Computed values

Formula	System	Theory	Magnetic moment within the H's atomic spheres (at 1.56 fs) [μB]	Magnetic moment within the H's atomic spheres (at 3.48 fs) [μB]	Magnetic moment within the H's atomic spheres (at 6.55 fs) [μB]	Magnetic moment within the H's atomic spheres (at 11.37 fs) [μB]	Magnetic moment within the H's atomic spheres (at 16.3 fs) [μB]
hydroxylated m-ZrO2 (001) bearing 7.5 bridge-bonded OH groups per nm²	recoil ejection of H from the surface, outermost H coordinated to 1 O of the surface, one run after a 6.695 eV kick straight out along the normal, lateral cell area 1.07 nm², 0 K	r2SCAN molecular dynamics	0.00	0.00	0.29	0.37	0.38